We ran DFT (r2SCAN) on YNiGe [Imm2, orthorhombic] and found that its volume is 18 Å³/atom.
We ran DFT (r2SCAN) on SrNi₂P₄(211) surface [I4/mmm, tetragonal] (ISPIN = 1) and found that its E_vac − EF is 4.1 eV.
We ran r2SCAN+rVV10 on HfAsSe [P4/nmm, tetragonal] and found that its K0 is 115 GPa.
When the (0001) surface of PtGe2Te2I2Cl2 [P-3m1] is calculated with r2SCAN+D4, the surface energy is 0.1 J m⁻².
When the (101) surface of LiPd4 [I4/m] is calculated with DFT (r2SCAN), the E_vac − EF is 4.2 eV.
When La3AlBr3 [I4132] is calculated with r2SCAN+rVV10, the density is 4.87 g/cm³, the energy relative to competing phases is 44 meV per atom, the cohesive energy per atom is 4.44 eV atom⁻¹ and the density of states at the Fermi energy is 0.43 per eV per atom.
We ran DFT (r2SCAN) on YBi₃O₆ [I-42m, tetragonal] and found that its volume is 17 Å³/atom.
We ran hybrid DFT (HSE06) on In8W7Se15S7 [P3] and found that its calculated band gap is 0.9 eV.